VTaO4 (space group Cmmm) by r2SCAN (remark: doubtful: it includes the strain energy of another functional's geometry) → heat of formation -2.9 eV atom⁻¹
HfMoN2 (space group P-6m2), (11-20) surface, 9.0 Å slab by PBE → WF 2.8 eV
W3MoGeSi7 (space group Amm2), neutral Si vacancy (V(Si)) (next to 1 Mo, 5 Si and 4 W), 24-atom supercell, elemental reference states by MACE-MPA-0 (machine-learned potential) → energy of formation 2.3 eV
SiP, 2D slab by PBE0@PBE → ionisation energy 6.5 eV
FeMo2 (space group P-3m1), (11-20) surface, 8.7 Å film by PBEsol → average nearest-neighbor distance 2.576 Å, distance between the top and bottom atomic planes of the slab 6.439 Å, closest atom–atom distance 2.576 Å
epsilon-Au3In, neutral Au vacancy (V(Au)) (site 1 of 2), 32 atoms/cell by r2SCAN → density of states N(E) averaged over approximately E_F ± 0.4 eV 0.293 states/eV per atom
HfZr4Ta2N7 (space group C2/m) by PET-MAD-S 1.6 (machine-learned potential) → cell volume per atom 12 A^3/atom
In3Ga2Te3Se2 (space group C2/m) by PBE → a-axis length 13.45 Å, lattice parameter b 5.985 Å, c lattice constant 9.502 Å, ρ 6.254 g/cm^3, average nearest-neighbor distance 2.916 Å, lattice parameter β (conventional cell) 134.6 deg
ZnS (space group P4_2/mnm), (001) surface, 15.2 Å slab by r2SCAN → calculated smallest valence-to-conduction band gap at the same k-point 2.922 eV [measured: bulk ZnS (sphalerite, F-43m): band gap 3.6 eV (at Γ)]
LiScS2 (space group P-6m2), (11-20) surface, 8.7 Å slab by PBE → ionisation energy 5.1 eV
CoPtSi4 (space group R-3m), Ni substitutional on Co (Ni(Co)), 1 in every 4 substituted by r2SCAN → density of states N(E) averaged over approximately E_F ± 0.4 eV 0.161 states/eV per atom
Zn5SSe2Te2 (space group R3m), (11-20) surface, 8.1 Å slab by PBEsol → conduction band minimum below the vacuum level 3.6 eV
InGaSe2 (space group C2/m) by r2SCAN+D3(BJ) → calculated smallest valence-to-conduction band gap at the same k-point 1.164 eV
Cd2HgZnS4 (space group P3m1) by HSE06 → calculated largest energy gap near the Fermi level 1.717 eV, calculated energy separation between the highest filled and lowest empty states 1.717 eV
ScAlN2 (space group P3m1), (11-20) surface, 6.7 Å slab by r2SCAN → ionisation energy 4.5 eV
Tl2CdGeTe4 (space group I-42m), (100) surface, 12.5 Å slab by PW91 → conduction band minimum below the vacuum level 4.4 eV
Sb2STe2 (space group C2/m) by LDA (remark: doubtful) → density of states N(E) averaged over approximately E_F ± 0.2 eV 0.059 states/eV per atom
MnO (space group R-3m), neutral Mn vacancy (V(Mn)), 28-atom supercell, Mn-rich conditions by PBEsol → energy of formation -0.2 eV
Ga4AlP5 (space group Cm), Si substitutional on P (Si(P)) (site 4 of 5), 1 in every 15 substituted by LDA → energy of substitution 2.3 eV
GaAl3S6 (space group Cm) by PET-MAD-S 1.6 (machine-learned potential) → cell volume per atom 19 A^3/atom
In5GaP3As3 (space group P31m) by PBE → heat of formation -0.2 eV atom⁻¹
Ba4Zr3SnP4Cl4, 2D slab by SevenNet-l3i5 (machine-learned potential) (remark: doubtful: the cell and its end members may not have kept one structure) → mixing energy relative to isostructural BaSnPCl and BaZrPCl sheets -35.19 meV atom⁻¹
AlSb, (110)-cut slab, around 9 angstroms thick, outermost antimony swapped out for arsenic by PBE → ionisation energy 5.0 eV
AlB2N3 (space group Cm), neutral N vacancy (next to 1 B), 30-atom cell by rSCAN → calculated energy separation between the highest filled and lowest empty states 1.010 eV